lithium iron(III) oxide (LiFeO2) (space group I41/amd), (001) surface, 6.1 Å film by GGA-PBEsol → vacuum work function 4.5 eV